Sc4P3N (space group Pm-3m) was studied in WC, where its calculated band gap equals 0.00 eV.